DFT results

formula & functional & remark & segregation energy from its most stable site in bulk Rh (negative if bound) [eV] \\
\hline
antimony diffusion along the Σ11 (113)[1$\bar{1}$0] symmetric tilt grain boundary in face-centered cubic rhodium & DFT-r2SCAN & this method missed its lab check & -0.31 \\